{"formula": "reactant complex of the gas-phase protolysis MoO2Br2 + (CH3)3CNH2 → MoO2((CH3)3CNH)Br + HBr", "case": "S = 0", "xc": "r2SCAN-D4//ωB97X-D3(BJ)", "remark": "not checked against measurements", "298 K enthalpy referenced to the isolated reactants [kJ mol⁻¹]": -76.3}
{"formula": "B2 ScAl", "sg": "Pm-3m, no. 221", "xc": "optB88-vdW//rev-vdW-DF2", "E_form [eV atom⁻¹]": -0.48}
{"formula": "the Σ35 (513)[11-2] symmetric tilt grain boundary in L12 Al3Sc", "xc": "r²SCAN", "shortest Al–Al interatomic distance [Å]": 2.59, "shortest Al-Sc contact [Å]": 2.73, "shortest Sc–Sc interatomic distance [Å]": 2.87}
{"formula": "rutile TiO2", "sg": "P42/mnm", "case": "interstitial K, in the growth that favours it most, with chemical potentials relative to the elements of -1.8 eV for K", "xc": "r2SCAN with HSE06 band edges", "remark": "a lower state may be missing; not checked against measurements", "E_form at the VBM (q = +1) [eV]": 2.13, "energy of defect formation with the Fermi level at the gap centre [eV]": 3.82}
{"formula": "MgCp2 adsorbed on α-cristobalite SiO2(101) with 4.9 single silanols per nm²", "case": "coverage 0.61 per nm², intact", "xc": "HSE06-D3//r2SCAN+rVV10", "remark": "the same calculation in r2SCAN+rVV10 missed its lab check; partly dissociated, with a bond stretched by over 18%", "ΔE_ads (negative means binding) [eV]": -0.92}
{"formula": "iPrOH adsorbed on bare β-Ga2O3(010)", "case": "non-dissociative adsorption, θ = 0.73 nm⁻²", "xc": "rev-vdW-DF2//r2SCAN+rVV10", "remark": "the surface is metastable, as it has a lower form", "ΔE_ads (negative means binding) [eV]": -1.85}
{"formula": "cyclo[CH2CH2CH2CH2CH2] adsorbed on Al-terminated γ-TiAl(110)", "xc": "detailed balance with unit sticking on rev-vdW-DF2", "remark": "this method missed its lab check on binding energies", "log10(k_des/s⁻¹) at 200 °C": 12.1, "log10(k_des/s⁻¹) at 300 °C": 12.6, "log10(k_des/s⁻¹) at 400 °C": 12.9}
{"formula": "2-atom Ru cluster on Si(100)-(2×1):F with one F on each dimer atom", "case": "most stable structure found, including reactions with the surface", "xc": "HSE06+D3(BJ)//r2SCAN+rVV10", "remark": "the same calculation in r2SCAN+rVV10 missed its lab check; an atom lies within the surface; it reacts with the surface, and a lower structure may well be missing; the program warned about an electronic state", "cluster binding energy per atom vs. separated adatoms on the surface (positive = bound) [eV]": 0.32, "energy released per atom on forming the adsorbed cluster from free gas-phase atoms (positive if exothermic) [eV]": 4.70}
{"formula": "amorphous ternary oxide containing indium and gallium in a mole ratio of 1 to 5", "case": "O atom (neighbours Ga at 1.90 Å (which has 5 O), In at 2.12 Å (5 O), In at 2.13 Å (6 O); 2.76 Å from the defect) at an O vacancy holding one H (charge +1; as H on metal; the missing O was bonded to 1 In and 2 Ga; nearest metals Ga at 1.8 Å, In at 2.2 Å, Ga at 2.3 Å, Ga at 3.4 Å and Ga at 3.7 Å)", "xc": "r²SCAN", "remark": "not checked against measurements; a learned potential made the glass; without the cell's charged background, about 0.2 eV higher per unit of positive charge; with the core hole its sign may differ", "O 1s binding energy shift in the initial-state approximation, relative to the O mean in the pristine film [eV]": -0.15, "initial-state O 1s core-level shift (CLS) from the same atom's binding energy in the pristine structure [eV]": -0.52}
{"formula": "adsorbate-free Cu(111)", "case": "surface Cu atom (bonded to 2 H and 9 Cu; 0.1 Å above the adsorbate-free surface's top heavy atom) beside reacted GeH2 (split into Ge (on Cu) and 2 × H (on Cu)), surface coverage 1.14 nm⁻²", "xc": "r2SCAN ΔSCF on r2SCAN+rVV10 geometries", "remark": "its lab check passed, but had no case like this; other products may be lower", "Cu 2p3/2 binding energy (referenced to the Fermi level, calibrated to one measured line) [eV]": 932.84, "Cu 2p3/2 binding energy shift relative to the substrate peak [eV]": 0.04, "initial-state part of BE(Cu 2p3/2) − BE(substrate Cu 2p3/2) [eV]": 0.05, "final-state (screening) contribution to the Cu 2p3/2 binding energy shift from the substrate line [eV]": -0.01}
{"formula": "Ru(0001), with a full layer of H in fcc hollows", "case": "C atom (in C4H9O; bonded to 2 H and 2 C; one of 2 alike) of reacted butanal (turned into C4H9O (with H from the slab, on Ru)), coverage 0.99 per nm²", "xc": "PBEsol ΔSCF on r2SCAN+rVV10 geometries", "remark": "its lab check passed, but had no case like this; other products may be lower; the hole is probably overscreened in this small cell", "C 1s binding energy (referenced to the Fermi level, calibrated to one measured line) [eV]": 284.66}
{"formula": "an isolated pair of neutral Ar and Kr atoms", "case": "lowest electronic state found, relative to the separate atoms", "xc": "scalar-relativistic PBE0", "remark": "the same calculation in r2SCAN missed its lab check on noble gases' repulsion below 80 eV", "interatomic potential at 1.1 Å [eV]": 93.58, "interatomic potential at 1.2 Å [eV]": 65.34, "interatomic potential at 1.3 Å [eV]": 47.32, "interatomic potential at 1.4 Å [eV]": 35.57, "interatomic potential at 1.5 Å [eV]": 27.04, "interatomic potential at 1.6 Å [eV]": 20.27}